First-principles data

clean stepped Si(001)-2×1 with rebonded SB steps, reaction BH3(g) → BH2* + H* (dissociative adsorption) at two neighbouring rebonded atoms at a step's foot (bare Si and bare Si), 4.73 nm² surface cell
functional: rev-vdW-DF2//r2SCAN+rVV10
remark: not checked against measurements; other bonds change too; the steps were kept buckled, though a level form with spins is lower in some methods
binding energy before reaction (negative if bound): -1.46 eV

a-SiO2 (4.1 OH/nm²), etch step (*O)SiF3 + FNO(g) → *ONO + SiF4(g) (FNO breaking the last Si-O back bond; once the site has reacted with 2 HF), four-coordinate Si site, Si-F = 1.56/1.57/1.57 Å and Si-O = 1.60 Å in the initial state, 1.60 Å bond dissociates, 1.45 nm² periodic cell
functional: rev-vdW-DF2//r2SCAN+rVV10
remark: not checked against measurements; one patch of a glass that a learned potential made; one site of one small amorphous model; the surface is metastable, as it has a lower form
binding energy of the reactant to the surface (negative if bound): -0.38 eV
reaction energy from separated reactants to separated products: 0.00 eV
energy of reaction from infinitely separated reactants to surface-bound products prior to desorption: -0.08 eV
desorption energy of the gas-phase product: 0.08 eV